Computed values

With r2SCANh, we obtain for Rb4La4Ta7TcO28 [Cm] a calculated band gap of 1.7 eV.
Calculations on the Ga_{Ge} defect in AgInGeS4 [I-4] with r2SCAN, against HSE06's band edges yield a defect's donor level, below the conduction-band bottom of 2.23 eV, a defect's acceptor level, above the valence-band top of 0.73 eV, a defect's deepest level, from the nearer band edge of 0.73 eV, a peak energy of the acceptor's emission of 1.85 eV and a defect's classical barrier to capture of 6.42 eV.
Calculations on CoTeO3 [R-3] (scheme: MBD-FI, parts: layers) with HSE06+MBD-FI (on r2SCAN+U+rVV10's structures) yield an exfoliation energy in HSE06+MBD-FI of 11.3 meV/Å².
With r²SCAN, we obtain for Ca8In2O11 [C2/m] a bulk modulus of 124 GPa.
Calculations on La7Pd3 [P63mc] with r²SCAN yield a shear modulus of 11 GPa and a Young's modulus of 30 GPa.
With r²SCAN, we obtain for Sr5O2(AsO4)2(0 1 1) surface [P21] (remark: may be polar) a surface energy of 0.8 J/m2.
Calculations on ZrN(10-10) surface [P63/mmc] with RPBE yield an adsorption energy of C by RPBE of 3.33 eV.
With the study of doping limits (r2SCAN, against HSE06's band edges), we obtain for CsK7Si8 [Pa-3] a p-type doping limit above the valence-band top of 1.04 eV, a n-type doping limit below the conduction-band bottom of 0.54 eV and a lower doping limit of 0.54 eV.